First-principles data

When the gas-phase reaction cyclo[CH(SiH3)CHCHCHCH] → cyclo[C(SiH2)CHCHCHCH] + H2 is calculated with transition-state theory on ωB97M-V//PBE0-D3(BJ) with Lindemann falloff (remark: this method missed its lab check on main-group rates), the log10 k (s⁻¹) at 300 °C in 100 Pa N2 is -15.1.